r2SCAN+rVV10 with HSE06 band edges + a hydrogenic model with r2SCAN's band mass predicts that a lithium-for-germanium substitution in triclinic ordered GeSe0.25S0.75 (space group P-1) (ordered alloy, 2i site, 3 S neighbors at 2.44 Å on average, most favorable growth conditions for the defect, Δμ_Li = -2.18 eV, Δμ_Ge = 0 eV relative to the elements) (remark: not checked against measurements) has a formation energy at the VBM for charge state 0 of 0.95 eV.
HSE06 ΔSCF on r2SCAN+rVV10 geometries gives a C atom (in C4H10AlO; bonded to H, O and 2 C) of the adsorbed product of the step Si-H* + AlMe2(OiPr) → Si-AlMe(OiPr)* + CH4 on Si0.5Ge0.5(100)-(2×1), with one H on each dimer atom (coverage 0.82 per nm²) (remark: its lab check passed, but had no case like this; one random arrangement of the alloy; the product may have lower forms) a C 1s binding energy (referenced to the vacuum level of the adsorbate-free surface, calibrated to one measured line) of 290.88 eV.
TASK on r2SCAN geometries gives GaAs (F-43m) with P on 6.25% of the As sites (1.4×10²¹ cm⁻³) (periodic array of neutral dopants, at the undoped r2SCAN lattice, no spin-orbit coupling) (remark: not checked against measurements) an impurity potential seen by electrons 0.41 eV from EC at a crystal momentum transfer of 1.11 Å⁻¹ (rms matrix element × V_cell) of 5 eV Å³.
DD-PBE0 on HSE06 geometries gives a fluorine-for-oxygen substitution paired with a phosphorus-for-silicon substitution in orthorhombic Si2N2O (space group Cmc2_1) (charge +1, spin 1/2, about C1 symmetry, nucleus: Si with 1 O at 1.61 Å and 3 N at 1.71 to 1.76 Å, 3.07 Å from the atom with the most spin) an atomic spin population (Voronoi partitioning) of 0.008 electrons.
HSE06 on r2SCAN geometries gives Te substituting for Sb at the Sb core of a 30° Shockley partial in cubic GaSb (space group F-43m) (Burgers vector 1/6⟨112⟩, line along ⟨110⟩, glide plane (111), core structure: glide set, with its core atoms paired along the line, one defect per 17.3 Å of line) (remark: not checked against measurements; includes the potential of a charged line, which depends on the cell; an electronic state is unsure) a (+1/-1) transition level above the bulk valence band maximum for the defect at the dislocation core of 0.19 eV.
PBEsol on HSE06 geometries gives a lanthanum-for-aluminum substitution paired with a zirconium-for-aluminum substitution in α-Al2O3 (charge +2, spin 1/2, about C1 symmetry, nucleus: O with 4 Al at 1.83 to 1.97 Å, 2.73 Å from the atom with the most spin) an isotropic ¹⁷O hyperfine constant A_iso of -2.54 MHz, an anisotropic ¹⁷O hyperfine coupling constant b (A∥ = a + 2b) of -5.83 MHz, an oxygen-17 quadrupole coupling constant (QCC) of 1.90 MHz and an atomic spin population (Voronoi partitioning) of 0.035 electrons.
HSE06-D3(BJ)//r2SCAN+rVV10 predicts that the reaction Bi (adatom) + As (top layer) → Bi (top layer) + As (adatom) (an adatom's exchange into the top layer) on clean InAs (110) facet (surface cell area 1.57 nm²) (remark: not checked against measurements) has an activation energy Ea of 0.88 eV and a reverse reaction barrier measured from an intermediate of 0.52 eV.
transition-state theory on PBEsol predicts that one H atom adsorbed on a monolayer of h-BN (remark: the same calculation in r2SCAN+rVV10 missed its lab check on barriers; the prefactor is assumed, and may be tenfold off; only a scale, as the barrier is under 3 kT) has a hopping rate per path in the easiest direction at 250 °C of 5.7e+11 s⁻¹ and a hopping rate per path in the easiest direction at 400 °C of 1.4e+12 s⁻¹.